First-principles data

rhombohedral B6 Fe6 Os3 Sc1 Y2 (R3̄m) / r2SCAN / formation energy per atom: -0.34 eV/atom